First-principles data

We ran r2SCAN+U+rVV10 on orthorhombic CrRhO2(OH)2 in Pmc21 and found that its atomic volume is 9.0 A^3/atom.

We ran HSE06 hybrid DFT on tetragonal Ba2PtH6 in I4/mmm and found that its calculated minimum direct band gap is 2.10 eV.